Calculated properties

* Ti$_{3}$Ir$_{2}$Ga$_{3}$ in P$\bar{6}$2m, #189: DFT-r2SCAN Ti 3d projected DOS at the Fermi level (states/eV per Ti atom) 0.46, Ir 5d projected DOS at the Fermi level (states/eV per Ir atom) 0.099, Ga 4s projected DOS at the Fermi level (states/eV per Ga atom) 0.013, Ga 4p projected DOS at the Fermi level (states/eV per Ga atom) 0.14
* LaGe3 in P63/mmc: DFT-r2SCAN La 5d projected DOS at the Fermi level (states/eV per La atom) 0.44, La 4f projected DOS at the Fermi level (states/eV per La atom) 0.16, Ge 4s projected DOS at the Fermi level (states/eV per Ge atom) 0.047, Ge 4p projected DOS at the Fermi level (states/eV per Ge atom) 0.27
* Pd$_{5}$SnSi in P4/mmm, #123: DFT-r2SCAN Pd 4d projected DOS at the Fermi level (states/eV per Pd atom) 0.088, Sn 5s projected DOS at the Fermi level (states/eV per Sn atom) 0.045, Sn 5p projected DOS at the Fermi level (states/eV per Sn atom) 0.25, Si 3p projected DOS at the Fermi level (states/eV per Si atom) 0.18
* Hf$_{2}$ZrC$_{3}$ in Pnma, #62: DFT-r2SCAN Hf 5d projected DOS at the Fermi level (states/eV per Hf atom) 0.071, Zr 4d projected DOS at the Fermi level (states/eV per Zr atom) 0.085, C 2p projected DOS at the Fermi level (states/eV per C atom) 0.15
* Pd$_{9}$Al$_{2}$Sn in P4/mmm, #123: DFT-r2SCAN Pd 4d projected DOS at the Fermi level (states/eV per Pd atom) 0.72, Al 3p projected DOS at the Fermi level (states/eV per Al atom) 0.16, Sn 5s projected DOS at the Fermi level (states/eV per Sn atom) 0.14, Sn 5p projected DOS at the Fermi level (states/eV per Sn atom) 0.25
* Ti$_{2}$CrPtN in P4/mmm, #123: DFT-r2SCAN Ti 3d projected DOS at the Fermi level (states/eV per Ti atom) 0.86, Cr 3d projected DOS at the Fermi level (states/eV per Cr atom) 0.47, Pt 5d projected DOS at the Fermi level (states/eV per Pt atom) 0.21, N 2p projected DOS at the Fermi level (states/eV per N atom) 0.057
* AgHf$_{2}$S$_{4}$ in Fd$\bar{3}$m, #227: DFT-r2SCAN Ag 4d projected DOS at the Fermi level (states/eV per Ag atom) 0.025, Hf 5d projected DOS at the Fermi level (states/eV per Hf atom) 1.26, S 3p projected DOS at the Fermi level (states/eV per S atom) 0.088
* AgMgCr$_{4}$Se$_{8}$ in F$\bar{4}$3m, #216: DFT-r2SCAN Ag 4d projected DOS at the Fermi level (states/eV per Ag atom) 0.34, Cr 3d projected DOS at the Fermi level (states/eV per Cr atom) 0.26, Se 4p projected DOS at the Fermi level (states/eV per Se atom) 0.51
* Sc$_{3}$Pt$_{2}$Sn$_{3}$ in P$\bar{6}$2m, #189: DFT-r2SCAN Sc 3d projected DOS at the Fermi level (states/eV per Sc atom) 0.54, Pt 5d projected DOS at the Fermi level (states/eV per Pt atom) 0.18, Sn 5s projected DOS at the Fermi level (states/eV per Sn atom) 0.052, Sn 5p projected DOS at the Fermi level (states/eV per Sn atom) 0.29
* PdSiTe$_{4}$ in Cmc2$_{1}$, #36: r²SCAN+rVV10 Pd 4d projected DOS at the Fermi level (states/eV per Pd atom) 0.24, Si 3p projected DOS at the Fermi level (states/eV per Si atom) 0.073, Te 5s projected DOS at the Fermi level (states/eV per Te atom) 0.016, Te 5p projected DOS at the Fermi level (states/eV per Te atom) 0.31
* NdCo2Ge2 in I4/mmm: DFT-r2SCAN Nd 5d projected DOS at the Fermi level (states/eV per Nd atom) 0.57, Co 3d projected DOS at the Fermi level (states/eV per Co atom) 0.75, Ge 4s projected DOS at the Fermi level (states/eV per Ge atom) 0.027, Ge 4p projected DOS at the Fermi level (states/eV per Ge atom) 0.22
* La3Ni8Zn in R3m: DFT-r2SCAN La 5d projected DOS at the Fermi level (states/eV per La atom) 0.29, La 4f projected DOS at the Fermi level (states/eV per La atom) 0.041, Ni 3d projected DOS at the Fermi level (states/eV per Ni atom) 0.48, Zn 3d projected DOS at the Fermi level (states/eV per Zn atom) 0.003
* WFePt$_{2}$ in Pmmm, #47: DFT-r2SCAN W 5d projected DOS at the Fermi level (states/eV per W atom) 0.85, Fe 3d projected DOS at the Fermi level (states/eV per Fe atom) 0.51, Pt 5d projected DOS at the Fermi level (states/eV per Pt atom) 0.29
* Th$_{2}$Cu in I4/mcm, #140: DFT-r2SCAN Th 6d projected DOS at the Fermi level (states/eV per Th atom) 1.00, Th 5f projected DOS at the Fermi level (states/eV per Th atom) 0.37, Cu 3d projected DOS at the Fermi level (states/eV per Cu atom) 0.13
* La2SbP in P4/mmm: r²SCAN+rVV10 La 5d projected DOS at the Fermi level (states/eV per La atom) 0.028, La 4f projected DOS at the Fermi level (states/eV per La atom) 0.009, Sb 5s projected DOS at the Fermi level (states/eV per Sb atom) 0.00, Sb 5p projected DOS at the Fermi level (states/eV per Sb atom) 0.046, P 3p projected DOS at the Fermi level (states/eV per P atom) 0.029
* Ac2GaSi in P21/m: DFT-r2SCAN Ac 6d projected DOS at the Fermi level (states/eV per Ac atom) 0.57, Ac 5f projected DOS at the Fermi level (states/eV per Ac atom) 0.068, Ga 4s projected DOS at the Fermi level (states/eV per Ga atom) 0.011, Ga 4p projected DOS at the Fermi level (states/eV per Ga atom) 0.19, Si 3p projected DOS at the Fermi level (states/eV per Si atom) 0.13